Calculated properties

Be6O31Pb2Sr7Ti8 [C2] / r²SCAN / calculated energy gap: 2.39 eV
Bi2O7Ti2 [P32] / r2SCANh / calculated energy gap: 3.76 eV; vs experiment: Bi2O7Ti2 (Fd-3m): band gap 3.0 eV
Be3PoTe2 [P3m1] / r2SCAN+rVV10 / dimensionless Fröhlich parameter α (electrons): 0.20 / electron Fröhlich polaron binding energy E_pol: 11.7 meV / large-polaron mass m_pol (electrons): 0.371 mₑ / Fröhlich coupling constant for holes: 0.20 / E_b of the large hole polaron: 11.8 meV / Fröhlich polaron mass for holes: 0.375 mₑ
Hg3Se2S [C2] / r2SCAN+rVV10 / calculated density: 8.63 g/cm3 / signed distance to the hull of all other phases (positive above): 4 meV atom⁻¹ / cohesive energy (E_coh): 2.03 eV per atom
Ta4NiC4 [I4/m] / GGA-PBEsol / average volume per atom: 11.7 Å3/atom
Li3Mn3Sn2 [Pn-3m], double counting: fixed, bands: r2scan, kelvin: 600 / r2SCAN+DMFT at 600 K with a fixed double counting, paramagnetic, with an assumed rate for phonons / dc resistivity ρ at T = 600 K (DMFT): 544 μΩ cm / thermopower S (DMFT, PM phase, 600 K): -29 μV/K
Ba2InNpS6 [P21/c] / r²SCAN / calculated density: 5.15 g/cm3 / signed distance to the hull of all other phases (positive above): 74 meV atom⁻¹ / cohesive energy (E_coh): 4.59 eV per atom
BaGe4Ir4 [I4/m] / r2SCAN, with independent particles / imaginary refractive index k of the film at 193 nm: 1.75 / index of refraction of the film at 193 nm: 2.05 / film thickness required to reach an optical density of 3 at 193 nm: 60 nm
Co2SnTeTi2 [P-4m2], (112) facet, treated as non-magnetic / r2SCAN+rVV10 / ionization potential (IP): 4.32 eV
AsBiSe3 [Pnma] / r2SCAN+rVV10 / ΔH_f: -0.25 eV per atom
Ca2Cu3O4Cl2 [I4/mmm] / r2SCAN+U / modulus of elasticity in shear: 34 GPa / Young modulus: 88 GPa
Ge3Se2Te [Pnma] / r2SCAN+rVV10 / calculated density: 5.51 g/cm3 / signed distance to the hull of all other phases (positive above): 52 meV atom⁻¹ / cohesive energy (E_coh): 3.48 eV per atom
Nb13Zr3 [Pm-3m] / r²SCAN / calculated density: 8.16 g/cm3 / cohesive energy (E_coh): 6.22 eV per atom / N(E_F): 1.608 per eV per atom
Li3Cd [Pm-3m], (111) surface / r²SCAN / surface formation energy: 0.58 J m-2
GaGeN3Zn [C2221] / HSE / average volume per atom: 11.3 Å3/atom
Ga2GeMgN4 [Pmn21], temperature: 300 / HSE / BTE-calculated κ_latt in the direction of easiest heat flow at 300 K (DFT-HSE06): 99.10 W/m·K / κ_L,avg (300 K, isotopically pure, BTE, HSE06): 102.35 W/m·K / fraction of the scattering of heat-carrying phonons arising from four-phonon (4ph) processes in an HSE06 Boltzmann transport calculation at 300 K: 2.4 % / phonon mean-free-path at a normalised accumulated thermal conductivity of 0.5 at 300 K (Peierls–Boltzmann equation, HSE06): 457.2 nm / aa component of the lattice thermal conductivity tensor at 300 K (phonon Boltzmann equation, DFT-HSE06): 95.94 W/m·K / phononic thermal conductivity κ_ph parallel to the crystallographic b axis at 300 K from the BTE at the HSE06 level: 90.59 W/m·K